DFT results

Hf4NiGa (space group I422) by DFT-PBEsol (remark: doubtful) → resistivity from phonons at 300 K (in the basal plane) 209.8 μΩ cm, resistivity from phonons at 300 K (along c) 65.70 μΩ cm, electron-phonon coupling constant λ 1.062, electrons' mean free path at 300 K 1.458 nm
Mg6SnS8 (space group Fm-3m) by DFT-r2SCAN → hole mass (harmonic mean over directions) 0.799 m_e